First-principles data

With r2SCAN, we obtain for Ti2AgC (space group P21/m) a magnetic moment per atom of 0.0 μ_B/atom.
Calculations on KBa6TiRu4O18 (space group P-3m1) with r2SCAN+rVV10 (remark: the magnetic order is undecided) yield a magnetic moment per atom of 0.0 μ_B/atom.
With r2SCAN, we obtain for hexagonal MgFe6Ge6 (space group P6/mmm, no. 191) a magnetic moment per atom of 0.0 μ_B/atom.
Calculations on orthorhombic Cs2AgI3 (space group Pnma, no. 62) with r2SCAN+rVV10 yield a magnetic moment per atom of 0.0 μ_B/atom.
With r2SCAN+rVV10, we obtain for Ag2HgSnSe2S2 (space group C2) a magnetic moment per atom of 0.0 μ_B/atom.
Calculations on tetragonal IrPd3Al2Bi (space group P4/nmm, no. 129) with PBEsol yield a magnetic moment per atom of 0.0 μ_B/atom.
Calculations on rhombohedral Ca2Fe9Al8 (space group R-3m, no. 166) with r2SCAN yield a magnetic moment per atom of 0.0 μ_B/atom.
With r2SCAN, we obtain for rhombohedral Ti2TaAu2N2 (space group R-3m, no. 166) a magnetic moment per atom of 0.0 μ_B/atom.
With r2SCAN0, we obtain for tetragonal LiMgSbO4 (space group I-4, no. 82) a magnetic moment per atom of 0.0 μ_B/atom.
With r2SCANh, we obtain for triclinic Cu5AuGe5BO18 (space group P1, no. 1) a magnetic moment per atom of 0.0 μ_B/atom.
With HSE06+D3, we obtain for trigonal BaAgCuTe2 (space group P3m1, no. 156) a magnetic moment per atom of 0.0 μ_B/atom.
With r2SCAN, we obtain for tetragonal Sr4As2O (space group P4/nmm, no. 129) a magnetic moment per atom of 0.0 μ_B/atom.
Calculations on CaAgSF (space group Pccm) with r2SCAN yield a magnetic moment per atom of 0.0 μ_B/atom.
Calculations on orthorhombic ruthenium monosilicide (space group Pnma, no. 62) with r2SCAN+rVV10 yield a magnetic moment per atom of 0.0 μ_B/atom.
With r2SCAN, we obtain for monoclinic Sr4Ta2S9 (space group P2/c, no. 13) a magnetic moment per atom of 0.0 μ_B/atom.
Calculations on monoclinic YbMgHf2S6 (space group C2/m, no. 12) with r2SCAN yield a magnetic moment per atom of 0.0 μ_B/atom.
Calculations on tetragonal LiZr2Ag2Al (space group P4/mmm, no. 123) with r2SCAN yield a magnetic moment per atom of 0.0 μ_B/atom.
Calculations on cubic MgHgTe2 (space group F-43m, no. 216) with r2SCAN+rVV10 yield a magnetic moment per atom of 0.0 μ_B/atom.
With HSE06, we obtain for tetragonal AgCuZnSiSe4 (space group I-4, no. 82) a magnetic moment per atom of 0.0 μ_B/atom.
With r2SCAN+rVV10, we obtain for triclinic GdIn13Se21 (space group P1, no. 1) (remark: the magnetic order is undecided) a magnetic moment per atom of 0.2 μ_B/atom.
With r2SCAN, we obtain for orthorhombic Hf2TiN (space group Immm, no. 71) a magnetic moment per atom of 0.0 μ_B/atom.
Calculations on orthorhombic NiGe2O6 (space group Pnnm, no. 58) with r2SCAN yield a magnetic moment per atom of 0.0 μ_B/atom.
With r2SCAN, we obtain for rhombohedral V12Co8ZnSi3 (space group R-3m, no. 166) (remark: the magnetic order is undecided) a magnetic moment per atom of 0.6 μ_B/atom.
Calculations on Li2Pt2In (space group R-3m) with r2SCAN+rVV10 yield a magnetic moment per atom of 0.0 μ_B/atom.